Simulation summary

diamond cubic Si [Fd-3m], Ge on Si's site next to Zn on Si's site, charge +1, spin 3/2, about C3v symmetry, nucleus: Ge with 3 Si at 2.39 Å and 1 Zn at 2.49 Å, part of the defect, 2.49 Å from the atom with the most spin
functional: PBEsol on HSE06 geometries
remark: the ground state is unsure; probably depends on the cell's size; sensitive to the k-mesh
net spin on the atom (in its Voronoi cell): 0.178 electrons